Computed values

When Tl2Pb3Br8 (C2/m) is calculated with r2SCAN+rVV10, the electron band mass is 0.58 mₑ.
When Ag2NiAlF7 (Imma) is calculated with hybrid DFT (HSE06), the theoretical VBM–CBM gap is 3.94 eV.
When LaBi3O4Cl4 (Amm2) is calculated with DFT (r2SCAN), the mean atomic volume is 19.2 Å³ per atom.
We ran DFT (r2SCAN) on Er2ReC2 (Pnma) and found that its DOS at E_F with SOC is 0.37 per eV per atom.